Calculations on a LaCu2Sn2(100) slab [No. 129] (4.5 Å film) with DFT (PBE) yield a surface formation energy of 0.84 J/m^2. In experiments on Pd (fcc, Fm-3m), the mean surface energy is 2.1 J/m². With PET-MAD-S 1.6 (machine-learned potential), we obtain for a dhcp Pd(0001) slab [No. 194] (15.8 Å film) a surface formation energy of 1.53 J/m^2. Calculations on a CoNiSi4(10-10) slab [No. 166] (5.4 Å film) with DFT (r2SCAN) yield a surface formation energy of 1.96 J/m^2. Calculations on a Ti4NbN5(001) slab [No. 71] (7.5 Å film) with DFT-LDA (remark: doubtful: it includes the strain energy of another functional's geometry) yield a surface formation energy of 3.35 J/m^2. With WC, we obtain for a Sr3As4(010) slab [No. 43] (8.9 Å film) (remark: doubtful: it includes the strain energy of another functional's geometry) a surface formation energy of 0.54 J/m^2. Calculations on an α-KHF2(100) slab (11.2 Å film) with PET-MAD-S 1.6 (machine-learned potential) yield a surface formation energy of 0.29 J/m^2. With DFT (PBE), we obtain for a GdRuPdSi2(100) slab [No. 119] (8.2 Å film) a surface formation energy of 1.74 J/m^2. With PET-OMat-S (machine-learned potential), we obtain for a CaMgSi(001) slab [No. 62] (16.5 Å film) a surface formation energy of 0.82 J/m^2.